DFT results

Calculations on ZnKHTe (P6_3mc, #186) with DD-r²SCANH with spin-orbit coupling yield a lowest direct band-to-band transition energy minus band gap in DD-r2SCANH of 0.00 eV.
Calculations on Al2SF4 (P42/n) with DD-r²SCANH yield a lowest direct band-to-band transition energy minus band gap in DD-r2SCANH of 0.00 eV.
With DD-r²SCANH with spin-orbit coupling, we obtain for ordered In0.5Ga0.5F2 (Pnma, #62) a lowest direct band-to-band transition energy minus band gap in DD-r2SCANH of 0.00 eV.
Calculations on pyrochlore lutetium pyrogermanate (Fd-3m, #227) with DD-r²SCANH with spin-orbit coupling yield a lowest direct band-to-band transition energy minus band gap in DD-r2SCANH of 0.20 eV.
Calculations on Zn3Hg3Se4S2 (I-42d, #122) with DD-r²SCANH with spin-orbit coupling yield a lowest direct band-to-band transition energy minus band gap in DD-r2SCANH of 0.00 eV.
With DD-r²SCANH with spin-orbit coupling, we obtain for ordered Ge0.75Si0.25O2 (Cmmm, #65) a lowest direct band-to-band transition energy minus band gap in DD-r2SCANH of 0.00 eV.
Calculations on PtPbF6 (R-3, #148) with DD-r²SCANH with spin-orbit coupling yield a lowest direct band-to-band transition energy minus band gap in DD-r2SCANH of 0.49 eV.
With DD-r²SCANH with spin-orbit coupling, we obtain for NbTlK2CsO3F3 (I4mm, #107) a lowest direct band-to-band transition energy minus band gap in DD-r2SCANH of 0.99 eV.
Calculations on ZnPb2Si2O7 (P4_2/mnm, #136) with DD-r²SCANH with spin-orbit coupling yield a lowest direct band-to-band transition energy minus band gap in DD-r2SCANH of 0.00 eV.
With DD-r²SCANH with spin-orbit coupling, we obtain for W2HfN4 (Pbcn, #60) a lowest direct band-to-band transition energy minus band gap in DD-r2SCANH of 0.32 eV.
Calculations on BiB2AsO6 (P1, #1) with DD-r²SCANH with spin-orbit coupling yield a lowest direct band-to-band transition energy minus band gap in DD-r2SCANH of 0.06 eV.
Calculations on RhAlO3 (R3c, #161) with DD-r²SCANH with spin-orbit coupling yield a lowest direct band-to-band transition energy minus band gap in DD-r2SCANH of 0.10 eV.
Calculations on Zn2GaPN4 (I-4) with DD-r²SCANH with spin-orbit coupling yield a lowest direct band-to-band transition energy minus band gap in DD-r2SCANH of 0.53 eV.
With DD-r²SCANH with spin-orbit coupling, we obtain for Na2GeO3 (Cmc21) a lowest direct band-to-band transition energy minus band gap in DD-r2SCANH of 0.20 eV.
With DD-r²SCANH with spin-orbit coupling, we obtain for LaNaSe2 (R-3m, #166) a lowest direct band-to-band transition energy minus band gap in DD-r2SCANH of 0.57 eV.
Calculations on Hg2Ta2O7 (Fd-3m) with DD-r²SCANH with spin-orbit coupling yield a lowest direct band-to-band transition energy minus band gap in DD-r2SCANH of 0.58 eV.